DFT results

clean monoclinic HfO2(001) surface, surface Hf atom (bonded to 5 O, and to C of the adsorbate; 0.8 Å below the adsorbate-free surface's top heavy atom) beside intact adsorbed SiMe4, θ = 0.95 nm⁻² by HSE06 ΔSCF on r²SCAN+rVV10 geometries (remark: its lab check passed, but had no case like this; the surface is metastable, as it has a lower form; its calibration, in a metal, may not carry over; less sure for a transition metal in a compound) => Hf 4f7/2 BE (vs. E_vac of the adsorbate-free surface, one-point calibration to experiment) 22.25 eV